Calculated properties

We ran HSE06 on TcH6F12 (R-3, #148) and found that its calculated band gap is 2.0 eV. We ran r2SCAN+rVV10 on Gd2NBr3 (P-1, #2) and found that its calculated band gap is 3.2 eV. When Ca3Sr2Sb3 (P63/mcm, #193) is calculated with r2SCAN+rVV10, the calculated band gap is 0.0 eV. When Ag2ZnMnO4 (P2/m) is calculated with GW (G0W0@r2SCAN), the calculated band gap is 1.6 eV. When HfSrAs2 (R3m, #160) is calculated with HSE06, the calculated band gap is 0.0 eV. When PdRhSi (F-43m, #216) is calculated with r2SCAN, the calculated band gap is 0.0 eV. We ran HSE06 on HfLaSe3 (C2/m, #12) and found that its calculated band gap is 0.0 eV. When Au6Pd2Mg (P42/mnm, #136) is calculated with HSE06, the calculated band gap is 0.0 eV.